PBEsol run on GeSnTe2 (space group Cm, no. 8) finished: length of lattice vector a = 7.549 angstrom, cell length b = 4.295 angstrom, lattice parameter c = 14.38 angstrom, density = 6.473 g/cm3, mean nearest-neighbor separation = 2.921 angstrom, β (conventional cell) = 100.6 deg